Computed values

Compound	Method	Remark	Result
InGaSb2(100) [zincblende (110)] with a La2SiO5(010) overlayer	r²SCAN+rVV10	-	work of separation 0.84 J/m2; smallest cross-interface atomic separation 2.20 Å; interface dipole (ID) -1.72 eV
Li3Sb(100)/GaSb(110) heterostructure	r²SCAN+rVV10 with HSE06 band edges	-	ΔE_v (Li3Sb relative to GaSb) 0.06 eV; ΔE_c (Li3Sb relative to GaSb) 0.47 eV
AuSn4(010) with a Nb4AlC3(0001) overlayer	r²SCAN+rVV10	-	work of separation 3.07 J/m2; smallest cross-interface atomic separation 2.92 Å; work function difference (Nb4AlC3 minus AuSn4) 0.22 eV
HgIn(01-12) contact to AlAsO4(01-12)	r²SCAN+rVV10 with HSE06 band edges	this method failed a lab check: a barrier's change between two metals on one substrate	Schottky barrier Φ_n 1.55 eV; Schottky barrier Φ_p 4.68 eV
Sc5Sn3 on AlGaN2(000-1)	r2SCAN	-	γ_int -0.38 J/m2
MoO3(100) with a La2Hf2O7(110) overlayer	r²SCAN+rVV10	-	work of separation 0.30 J/m2; smallest cross-interface atomic separation 2.35 Å; interface dipole (ID) -0.87 eV
Zn0.5Cd0.5Te/CdSe heterostructure on Zn0.5Cd0.5Te(001)	HSE06 + SOC	-	ΔE_c (CdSe relative to Zn0.5Cd0.5Te) -0.915 eV; ΔE_v (Zn0.5Cd0.5Te relative to CdSe) 0.608 eV; calculated band gap E_g of Zn0.5Cd0.5Te 1.555 eV; calculated band gap E_g of CdSe 1.248 eV
cubic GaN(110) with a ZrSi(001) overlayer	r²SCAN+rVV10	-	smallest cross-interface atomic separation 1.88 Å; interface dipole (ID) -0.98 eV